Crystal; System; Method; Remark; Shortest Cu-Ir distance [Å]; Bader charge of the Cu solute [e]; Expansion normal to the boundary, relative to the clean one [Å]
Cu solute at the Σ9 (114)[11̄0] STGB in fcc Ir; occupying Ir lattice sites, 0.8 solutes per nm²; r2SCAN; a lower structure may exist; 2.55; 0.36; -0.02